Calculated properties

[BLYP] MgZnO2 (#10), neutral F interstitial, 32-atom cell, from the pure elements (remark: doubtful: it includes the strain energy of another functional's geometry): defect formation energy = 3.12 eV
[r²SCAN] Ti2CoCu (P4mm), neutral Ti vacancy (site 3 of 6), 48-atom cell, from the pure elements (remark: doubtful): defect formation energy = 3.52 eV
[MACE-MPA-0 (machine-learned potential)] VCo7 (#225), neutral vanadium antisite on the Co site (next to 12 Co), 32-atom cell, Co-rich: defect formation energy = -0.93 eV
[r²SCAN] Cd2Zn2SSe3 (#38), neutral Zn vacancy (next to 4 Se), 32-atom cell, from the pure elements: defect formation energy = 3.74 eV
[PBEsol] LaGe3 (#166), neutral La vacancy (site 2 of 2), 48-atom cell, Ge-rich: defect formation energy = 0.95 eV
[r2SCAN+SOC] V3W3N4 (#99), neutral N vacancy (site 3 of 4), 40-atom cell, from the pure elements (remark: doubtful: it includes the strain energy of another functional's geometry): defect formation energy = 0.57 eV
[PET-OMAD-S (machine-learned potential)] BiSb2GaTe6 (#8), neutral Te vacancy (site 5 of 6), 30-atom cell, from the pure elements (remark: doubtful: it includes the strain energy of another functional's geometry): defect formation energy = 1.29 eV
[HSE06] PdNiZn5 (#123), neutral Ni antisite on the Zn site (14-fold site), 28-atom cell, from the pure elements (remark: doubtful: it includes the strain energy of another functional's geometry): defect formation energy = -0.37 eV
[PBEsol] MgCd2HgTe4 (#6), neutral Mg self-interstitial, 32-atom cell, from the pure elements: defect formation energy = -0.44 eV
[BEEF-vdW] Sc4CoPd2Zn (#166), neutral Sc vacancy (next to 1 Co, 4 Pd, 6 Sc and 3 Zn), 32-atom cell, from the pure elements (remark: doubtful: it includes the strain energy of another functional's geometry): defect formation energy = 2.05 eV
[MACE-MPA-0 (machine-learned potential)] YbCuPbSe3 (Cmcm), neutral Pb-on-Yb antisite, 36-atom cell, from the pure elements: defect formation energy = 3.13 eV
[r2SCAN+D3(BJ)-ATM] ZrSe2Br2 (#12), neutral Se self-interstitial, 30-atom cell, from the pure elements: defect formation energy = 1.05 eV
[rSCAN] Na4MgSi2Se6 (#5), neutral Se vacancy (site 1 of 3), 26-atom cell, from the pure elements (remark: doubtful: it includes the strain energy of another functional's geometry): defect formation energy = 2.92 eV
[SevenNet-0 (machine-learned potential)] Zr10Ga6C (P-31m), neutral Zr vacancy (site 2 of 3), 34-atom cell, from the pure elements: defect formation energy = 1.45 eV
[r2SCAN+D4] pentacopper silicide (#189), neutral Cu vacancy (next to 10 Cu and 2 Si), 36-atom cell, Si-rich: defect formation energy = 0.91 eV
[r²SCAN] In12SnBi3 (#123), neutral In antisite on the Bi site (site 2 of 2), 32-atom cell, from the pure elements (remark: doubtful: it includes the strain energy of another functional's geometry): defect formation energy = -0.27 eV
[r²SCAN] HfTi6Sn4 (R-3m), neutral Hf vacancy, 44-atom cell, from the pure elements: defect formation energy = 2.26 eV
[TM] W3Mo13 (Amm2), neutral Mo-on-W antisite (next to 7 Mo and 1 W), 32-atom cell, Mo-rich (remark: doubtful: it includes the strain energy of another functional's geometry): defect formation energy = 0.00 eV
[HSE06] Y5Ni2Sn (#69), neutral Sn vacancy, 32-atom cell, from the pure elements (remark: doubtful: it includes the strain energy of another functional's geometry): defect formation energy = 2.87 eV
[PBEsol] Rh3In4 (#166), neutral In vacancy (7-fold site), 28-atom cell, Rh-rich: defect formation energy = 2.13 eV
[PBEsol] Sc6AlSn (#123), neutral Al antisite on the Sn site, 32-atom cell, from the pure elements: defect formation energy = 0.83 eV
[LAK] Ga3SiCN3 (Pm), neutral C vacancy, 32-atom cell, from the pure elements (remark: doubtful: it includes the strain energy of another functional's geometry): defect formation energy = 4.77 eV
[HSE06] Pb4Sn3Se2Te5 (#8), neutral Te vacancy (site 5 of 5), 42-atom cell, from the pure elements (remark: doubtful: it includes the strain energy of another functional's geometry): defect formation energy = 2.14 eV
[r2SCAN+rVV10] TaMoCo4Pt2 (#38), neutral Mo antisite on the Ta site, 32-atom cell, from the pure elements (remark: doubtful: it includes the strain energy of another functional's geometry): defect formation energy = 1.31 eV
[SevenNet-0 (machine-learned potential)] Ir4Rh (R-3m), neutral O interstitial, 35-atom cell, Rh-rich: defect formation energy = 2.14 eV
[revTPSS] Nb2TiSiC4 (P3m1), neutral Nb vacancy (site 1 of 2), 32-atom cell, from the pure elements (remark: doubtful: it includes the strain energy of another functional's geometry): defect formation energy = 3.83 eV
[r²SCAN] Y3Co7Ni2 (#12), neutral Y antisite on the Ni site, 36-atom cell, from the pure elements: defect formation energy = 1.42 eV
[r²SCAN] SrP4 (P21/c), neutral P interstitial, 30-atom cell, P-rich: defect formation energy = 1.13 eV
[PBEsol] Zr2Co6B (Fm-3m), neutral Zr-on-Co antisite, 36-atom cell, from the pure elements: defect formation energy = 1.77 eV
[r²SCAN] FePt6Cu (Fm-3m), neutral Fe vacancy, 32-atom cell, from the pure elements (remark: not the ground state): defect formation energy = 1.72 eV
[r²SCAN] Be17Hf2 (R-3m), neutral Hf vacancy, 38-atom cell, Be-rich: defect formation energy = 2.57 eV
[HSE06] Al6As5Sb (#146), neutral Sb self-interstitial, 48-atom cell, from the pure elements: defect formation energy = 3.77 eV